Crystal & Symmetry & System & Functional & Remark & Result \\
\hline
cubic SrTiO3 & Pm-3m & interstitial K & DD-RSH-CAM & a lower state may be missing; this method missed its lab check on levels & E$_{ZPL}$ (hole capture, initial charge 0) 3.78 eV; E$_{rel}$ (h⁺ capture at q = 0) 1.04 eV; average phonon energy ⟨ħω⟩ for hole trapping at a defect of charge 0 92 meV; lower bound on the HR factor for hole capture at charge 0 11.3; classical NMP hole-capture barrier (initial charge state 0) 1.81 eV; peak emission energy E$_{em}$ for hole capture at charge 0 (if radiative) 2.74 eV \\
cubic Al$_8$SbAs$_7$ & F$\bar{4}$3m, no. 216 & chromium on the aluminum site, ordered alloy, 16e site, 3 As + 1 Sb neighbours at a mean 2.49 Å & DD-RSH-CAM & may be too deep; this method missed its lab check on levels & zero-phonon transition energy for electron capture by the q = 0 defect 0.97 eV; d$_{FC}$ (electron capture, initial charge state 0) 0.15 eV; average phonon energy for electron capture in charge state 0 33 meV; Huang–Rhys factor S (lower bound, electron capture, q = 0) 4.4; classical nonradiative multiphonon (NMP) barrier for electron capture in charge state 0 1.16 eV; PL peak position for radiative electron capture by the 0 charge state 0.83 eV \\
tetragonal HfO$_2$ & - & rhodium on the hafnium site & HSE06 hybrid DFT & - & zero-phonon transition energy for electron capture by the q = 0 defect 3.81 eV; d$_{FC}$ (electron capture, initial charge state 0) 1.02 eV; average phonon energy for electron capture in charge state 0 78 meV; classical nonradiative multiphonon (NMP) barrier for electron capture in charge state 0 1.90 eV; PL peak position for radiative electron capture by the 0 charge state 2.79 eV; PL band width W(300 K) for electron capture by the 0 state 0.70 eV \\
monoclinic ScAl$_7$N$_8$ & Cm, no. 8 & rhenium on the aluminum site, alloy with ordered site occupancy, 2a crystallographic site with 4 adjacent nitrogen atoms, 1.91 Å away on average & DD-RSH-CAM & - & zero-phonon transition energy for electron capture by the q = +2 defect 3.22 eV; d$_{FC}$ (electron capture, initial charge state +2) 0.69 eV; average phonon energy for electron capture in charge state +2 87 meV; Huang–Rhys factor S (lower bound, electron capture, q = +2) 7.9; classical nonradiative multiphonon (NMP) barrier for electron capture in charge state +2 2.32 eV; PL peak position for radiative electron capture by the +2 charge state 2.53 eV \\
orthorhombic MgZnO$_2$ & Pmc2$_1$, no. 26 & ruthenium on the zinc site, alloy with ordered site occupancies & DD-RSH-CAM & - & E$_{ZPL}$ (hole capture, initial charge 0) 3.54 eV; E$_{rel}$ (h⁺ capture at q = 0) 1.74 eV; average phonon energy ⟨ħω⟩ for hole trapping at a defect of charge 0 54 meV; lower bound on the HR factor for hole capture at charge 0 32.5; classical NMP hole-capture barrier (initial charge state 0) 0.47 eV; peak emission energy E$_{em}$ for hole capture at charge 0 (if radiative) 1.80 eV \\
sphalerite (ZnS) & - & tin on the zinc site & DD-RSH-CAM & a charge may not be stable & E$_{ZPL}$ (hole capture, initial charge +1) 2.14 eV; E$_{rel}$ (h⁺ capture at q = +1) 0.71 eV; average phonon energy ⟨ħω⟩ for hole trapping at a defect of charge +1 37 meV; lower bound on the HR factor for hole capture at charge +1 19.1; classical NMP hole-capture barrier (initial charge state +1) 0.73 eV; peak emission energy E$_{em}$ for hole capture at charge +1 (if radiative) 1.44 eV \\
ZrSiO4 & I41/amd & N on O's site & r²SCAN with HSE06 band edges & this method missed its lab check on levels & zero-phonon transition energy for electron capture by the q = 0 defect 3.92 eV; d$_{FC}$ (electron capture, initial charge state 0) 1.08 eV; average phonon energy for electron capture in charge state 0 71 meV; Huang–Rhys factor S (lower bound, electron capture, q = 0) 15.3; classical nonradiative multiphonon (NMP) barrier for electron capture in charge state 0 1.87 eV; PL band width W(300 K) for electron capture by the 0 state 0.69 eV \\
MgAl2O4 spinel & Fd-3m & Sr on Mg's site & HSE06 hybrid DFT & a charge may not be stable & zero-phonon transition energy for electron capture by the q = +1 defect 6.75 eV; d$_{FC}$ (electron capture, initial charge state +1) 1.30 eV; average phonon energy for electron capture in charge state +1 82 meV; Huang–Rhys factor S (lower bound, electron capture, q = +1) 15.8; classical nonradiative multiphonon (NMP) barrier for electron capture in charge state +1 5.73 eV; PL peak position for radiative electron capture by the +1 charge state 5.46 eV \\